[DFT-HSE06] ordered InP0.5As0.375Sb0.125 [P3m1], neutral indium vacancy defect (VIn) (site 1 of 8), simulation box of 48 atoms: computed HOMO-LUMO gap = 0.000 eV
[DFT-r2SCAN] Rb3IrO4 [I4/mmm], Cl substituting for O, 6.25% Cl: computed HOMO-LUMO gap = 0.091 eV
[HSE06+D3(BJ)] ordered Hf0.8Zr0.2S0.4Se1.6 [P3m1], scandium substitutional on hafnium (ScHf) (site 4 of 4), 1/12 substitution: computed HOMO-LUMO gap = 0.000 eV
[DFT (LDA)] CdZn5SeTe5 [P3m1], iodine substitutional on selenium (ISe), 1/4 substitution: computed HOMO-LUMO gap = 0.000 eV
[mTASK] SrHgO2 [R-3m], neutral mercury vacancy defect (VHg), simulation box of 28 atoms: computed HOMO-LUMO gap = 2.623 eV
[DFT-r2SCAN] chalcopyrite CuInSe2: computed HOMO-LUMO gap = 0.031 eV
[r2SCAN50] GeO2 [I4/m], V substituting for Ge, 12.5% V: computed HOMO-LUMO gap = 7.210 eV, net spin magnetisation per cell = 1 μ_B, max. atomic spin moment ms = 0.873 μ_B
[mBEEF] RbSnBi [P6_3mc]: computed HOMO-LUMO gap = 0.159 eV